Simulation summary

r2SCAN + T-matrix and Boltzmann transport gives N on the C site in 4H-SiC (4H polytype, hexagonal (h) C site, charge +1, no free-carrier scattering, 1e20 defects/cm³) (remark: this method missed its lab check on dopants that give free carriers; the defect's scattering is probably a little low) an avg. phonon-defect relaxation rate 1/τ_def (f = 2 THz) of 0.0028 ns⁻¹, an avg. phonon-defect relaxation rate 1/τ_def (f = 3 THz) of 0.015 ns⁻¹, an avg. phonon-defect relaxation rate 1/τ_def (f = 4 THz) of 0.052 ns⁻¹, an avg. phonon-defect relaxation rate 1/τ_def (f = 6 THz) of 0.33 ns⁻¹, an avg. phonon-defect relaxation rate 1/τ_def (f = 8 THz) of 1.7 ns⁻¹ and an avg. phonon-defect relaxation rate 1/τ_def (f = 12 THz) of 11 ns⁻¹.
r2SCAN + T-matrix and Boltzmann transport predicts that P on O's site in alpha-Al2O3 (R-3c) (charge +5, P relaxed off the site, like an interstitial beside a vacancy, no free-carrier scattering, 1e20 defects/cm³) (remark: this method missed its lab check on dopants that give free carriers; the defect's scattering is probably a little low) has an avg. phonon-defect relaxation rate 1/τ_def (f = 2 THz) of 4.8 ns⁻¹, an avg. phonon-defect relaxation rate 1/τ_def (f = 3 THz) of 35 ns⁻¹, an avg. phonon-defect relaxation rate 1/τ_def (f = 4 THz) of 350 ns⁻¹, an avg. phonon-defect relaxation rate 1/τ_def (f = 6 THz) of 370 ns⁻¹, an avg. phonon-defect relaxation rate 1/τ_def (f = 8 THz) of 330 ns⁻¹ and an avg. phonon-defect relaxation rate 1/τ_def (f = 12 THz) of 310 ns⁻¹.